formula; space group; theory; remark; result
Nb6Co7 μ phase; -; r2SCAN+rVV10; -; "median-to-maximum ratio of the plasma frequencies along the three principal axes 1; solar absorptivity of a planar surface 33 %; visible light transmittance of a film 10 nm thick 14 %; plasmonic figure of merit −ε′/ε″ at 633 nm 0.13; R(633 nm) 63 %; reflectivity difference ΔR between polarisations at λ = 633 nm 1 points"
orthorhombic Na3Cd4; No. 71; r2SCAN+rVV10; -; "median-to-maximum ratio of the plasma frequencies along the three principal axes 0.83; solar absorptivity of a planar surface 17 %; visible light transmittance of a film 10 nm thick 35 %; plasmonic figure of merit −ε′/ε″ at 633 nm 2.33; R(633 nm) 82 %; reflectivity difference ΔR between polarisations at λ = 633 nm 24 points"
tetragonal Sm2TlH2; No. 139; r²SCAN; -; "median-to-maximum ratio of the plasma frequencies along the three principal axes 1; solar absorptivity of a planar surface 50 %; visible light transmittance of a film 200 nm thick 0.00 %; plasmonic figure of merit −ε′/ε″ at 555 nm 0.00; R(555 nm) 50 %; reflectivity difference ΔR between polarisations at λ = 555 nm 3 points"
orthorhombic Na2HgPb; No. 63; r²SCAN; -; "median-to-maximum ratio of the plasma frequencies along the three principal axes 0.98; solar absorptivity of a planar surface 39 %; visible light transmittance of a film 10 nm thick 28 %; plasmonic figure of merit −ε′/ε″ at 633 nm 0.51; R(633 nm) 66 %; reflectivity difference ΔR between polarisations at λ = 633 nm 23 points"
cubic Tb4PdGa12; No. 229; r²SCAN; -; "median-to-maximum ratio of the plasma frequencies along the three principal axes 1; solar absorptivity of a planar surface 34 %; visible light transmittance of a film 10 nm thick 15 %; plasmonic figure of merit −ε′/ε″ at 300 nm 0.578; R(300 nm) 57 %; reflectivity difference ΔR between polarisations at λ = 300 nm 0 points"
rhombohedral Sc4Bi3Se; No. 166; r²SCAN; -; "median-to-maximum ratio of the plasma frequencies along the three principal axes 1; solar absorptivity of a planar surface 55 %; visible light transmittance of a film 10 nm thick 30 %; plasmonic figure of merit −ε′/ε″ at 633 nm 0.00; R(633 nm) 43 %; reflectivity difference ΔR between polarisations at λ = 633 nm 2 points"
monoclinic Pd5Se4; No. 14; r²SCAN; -; "median-to-maximum ratio of the plasma frequencies along the three principal axes 0.95; solar absorptivity of a planar surface 39 %; visible light transmittance of a film 10 nm thick 32 %; plasmonic figure of merit −ε′/ε″ at 633 nm 0.43; R(633 nm) 61 %; reflectivity difference ΔR between polarisations at λ = 633 nm 4 points"
Zr3N; R-3c; r²SCAN; -; "median-to-maximum ratio of the plasma frequencies along the three principal axes 0.75; solar absorptivity of a planar surface 46 %; visible light transmittance of a film 200 nm thick 0.00 %; plasmonic figure of merit −ε′/ε″ at 555 nm 0.00; R(555 nm) 53 %; reflectivity difference ΔR between polarisations at λ = 555 nm 1 points"
tetragonal Pd8Ge; No. 139; r2SCAN+rVV10; -; "median-to-maximum ratio of the plasma frequencies along the three principal axes 0.92; solar absorptivity of a planar surface 28 %; visible light transmittance of a film 10 nm thick 23 %; plasmonic figure of merit −ε′/ε″ at 633 nm 0.63; R(633 nm) 68 %; reflectivity difference ΔR between polarisations at λ = 633 nm 3 points"
rhombohedral CdSn2As2; No. 166; r2SCAN+rVV10; -; "median-to-maximum ratio of the plasma frequencies along the three principal axes 1; solar absorptivity of a planar surface 40 %; visible light transmittance of a film 10 nm thick 11 %; plasmonic figure of merit −ε′/ε″ at 633 nm 0.00; R(633 nm) 57 %; reflectivity difference ΔR between polarisations at λ = 633 nm 0 points"
rhombohedral Ti5CN4; No. 166; r²SCAN; -; "median-to-maximum ratio of the plasma frequencies along the three principal axes 1; solar absorptivity of a planar surface 34 %; visible light transmittance of a film 10 nm thick 65 %; plasmonic figure of merit −ε′/ε″ at 633 nm 1.18; R(633 nm) 60 %; reflectivity difference ΔR between polarisations at λ = 633 nm 9 points"
tetragonal Sc2BiO; No. 129; r²SCAN; -; "median-to-maximum ratio of the plasma frequencies along the three principal axes 1; solar absorptivity of a planar surface 56 %; visible light transmittance of a film 10 nm thick 38 %; plasmonic figure of merit −ε′/ε″ at 633 nm 0.00; R(633 nm) 36 %; reflectivity difference ΔR between polarisations at λ = 633 nm 2 points"
tetragonal Mg2ZrSn; No. 123; r²SCAN; -; "median-to-maximum ratio of the plasma frequencies along the three principal axes 0.97; solar absorptivity of a planar surface 47 %; visible light transmittance of a film 200 nm thick 0.00 %; plasmonic figure of merit −ε′/ε″ at 555 nm 0.00; R(555 nm) 48 %; reflectivity difference ΔR between polarisations at λ = 555 nm 6 points"
ZrSiS; P4/nmm; r²SCAN; -; "median-to-maximum ratio of the plasma frequencies along the three principal axes 1; solar absorptivity of a planar surface 54 %; visible light transmittance of a film 200 nm thick 0.00 %; plasmonic figure of merit −ε′/ε″ at 555 nm 0.00; R(555 nm) 45 %; reflectivity difference ΔR between polarisations at λ = 555 nm 2 points"
Ca3Ni3Al; Cmcm; r²SCAN; -; "median-to-maximum ratio of the plasma frequencies along the three principal axes 0.72; solar absorptivity of a planar surface 40 %; visible light transmittance of a film 10 nm thick 33 %; plasmonic figure of merit −ε′/ε″ at 633 nm 0.33; R(633 nm) 55 %; reflectivity difference ΔR between polarisations at λ = 633 nm 11 points"
Sc4C2As; Cmcm; r²SCAN; only rough, in a semimetal; median-to-maximum ratio of the plasma frequencies along the three principal axes 0.95
cubic Li2MgIn; No. 225; r²SCAN; -; "median-to-maximum ratio of the plasma frequencies along the three principal axes 1; plasmonic figure of merit −ε′/ε″ at 350 nm 1.58; R(350 nm) 72 %; reflectivity difference ΔR between polarisations at λ = 350 nm 0 points"
tetragonal ThZnGe2; No. 139; r2SCAN+rVV10; -; "median-to-maximum ratio of the plasma frequencies along the three principal axes 1; solar absorptivity of a planar surface 45 %; visible light transmittance of a film 10 nm thick 18.1 %"
cubic LiRuIn2; No. 225; r²SCAN; -; "median-to-maximum ratio of the plasma frequencies along the three principal axes 1; solar absorptivity of a planar surface 36 %; visible light transmittance of a film 10 nm thick 35 %; plasmonic figure of merit −ε′/ε″ at 532 nm 0.304; R(532 nm) 51 %; reflectivity difference ΔR between polarisations at λ = 532 nm 0 points"
hexagonal Hf9W4Se; No. 194; r²SCAN; -; "median-to-maximum ratio of the plasma frequencies along the three principal axes 0.93; solar absorptivity of a planar surface 45 %; visible light transmittance of a film 200 nm thick 0.00 %; plasmonic figure of merit −ε′/ε″ at 555 nm 0.00; R(555 nm) 54 %; reflectivity difference ΔR between polarisations at λ = 555 nm 0 points"
orthorhombic Tm6Ni2Ge; No. 71; r²SCAN; -; "median-to-maximum ratio of the plasma frequencies along the three principal axes 0.97; solar absorptivity of a planar surface 43 %; visible light transmittance of a film 10 nm thick 27 %; plasmonic figure of merit −ε′/ε″ at 633 nm 0.08; R(633 nm) 54 %; reflectivity difference ΔR between polarisations at λ = 633 nm 12 points"
MnCo3Si4; R3; r²SCAN; only rough, in a semimetal; median-to-maximum ratio of the plasma frequencies along the three principal axes 0.41
cubic MgNbPd6; No. 225; r²SCAN; -; "median-to-maximum ratio of the plasma frequencies along the three principal axes 1; solar absorptivity of a planar surface 38 %; visible light transmittance of a film 10 nm thick 16 %; plasmonic figure of merit −ε′/ε″ at 633 nm 0.15; R(633 nm) 62 %; reflectivity difference ΔR between polarisations at λ = 633 nm 0 points"
trigonal La3ZnGa2; No. 164; r²SCAN; -; "median-to-maximum ratio of the plasma frequencies along the three principal axes 0.98; solar absorptivity of a planar surface 39 %; visible light transmittance of a film 200 nm thick 0.00 %; plasmonic figure of merit −ε′/ε″ at 555 nm 0.29; R(555 nm) 63 %; reflectivity difference ΔR between polarisations at λ = 555 nm 0 points"
Ca8MnFe2N8; C2/m; r²SCAN; -; "median-to-maximum ratio of the plasma frequencies along the three principal axes 0.99; solar absorptivity of a planar surface 77 %; visible light transmittance of a film 10 nm thick 72 %; plasmonic figure of merit −ε′/ε″ at 633 nm 0.00; R(633 nm) 19 %; reflectivity difference ΔR between polarisations at λ = 633 nm 8 points"
monoclinic Sr2Ni; No. 12; r2SCAN+rVV10; -; "median-to-maximum ratio of the plasma frequencies along the three principal axes 0.83; solar absorptivity of a planar surface 44 %; visible light transmittance of a film 10 nm thick 45 %; plasmonic figure of merit −ε′/ε″ at 633 nm 0.36; R(633 nm) 49 %; reflectivity difference ΔR between polarisations at λ = 633 nm 7 points"
tetragonal Sc2Rh5P2; No. 123; r2SCAN+rVV10; -; "median-to-maximum ratio of the plasma frequencies along the three principal axes 1; solar absorptivity of a planar surface 40 %; visible light transmittance of a film 10 nm thick 22 %; plasmonic figure of merit −ε′/ε″ at 633 nm 0.29; R(633 nm) 64 %; reflectivity difference ΔR between polarisations at λ = 633 nm 4 points"
hexagonal Ba2Au7In12; No. 174; r²SCAN; -; "median-to-maximum ratio of the plasma frequencies along the three principal axes 0.67; solar absorptivity of a planar surface 25 %; visible light transmittance of a film 10 nm thick 22 %; plasmonic figure of merit −ε′/ε″ at 633 nm 0.89; R(633 nm) 73 %; reflectivity difference ΔR between polarisations at λ = 633 nm 0 points"
Zr4CuAl; I422; r²SCAN; -; "median-to-maximum ratio of the plasma frequencies along the three principal axes 0.88; solar absorptivity of a planar surface 36 %; visible light transmittance of a film 10 nm thick 20 %; plasmonic figure of merit −ε′/ε″ at 633 nm 0.22; R(633 nm) 60 %; reflectivity difference ΔR between polarisations at λ = 633 nm 5 points"
full-Heusler Pd2HfIn; -; r²SCAN; -; "median-to-maximum ratio of the plasma frequencies along the three principal axes 1; solar absorptivity of a planar surface 44 %; visible light transmittance of a film 10 nm thick 50 %; plasmonic figure of merit −ε′/ε″ at 800 nm 0.732; R(800 nm) 67 %; reflectivity difference ΔR between polarisations at λ = 800 nm 0 points"
tetragonal Zr21S8; No. 87; r²SCAN; -; "median-to-maximum ratio of the plasma frequencies along the three principal axes 0.39; solar absorptivity of a planar surface 44 %; visible light transmittance of a film 10 nm thick 26 %; plasmonic figure of merit −ε′/ε″ at 633 nm 0.00; R(633 nm) 53 %; reflectivity difference ΔR between polarisations at λ = 633 nm 3 points"
orthorhombic ScRh5; No. 65; r2SCAN+rVV10; -; "median-to-maximum ratio of the plasma frequencies along the three principal axes 0.97; solar absorptivity of a planar surface 27 %; visible light transmittance of a film 10 nm thick 13 %; plasmonic figure of merit −ε′/ε″ at 633 nm 0.52; R(633 nm) 72 %; reflectivity difference ΔR between polarisations at λ = 633 nm 3 points"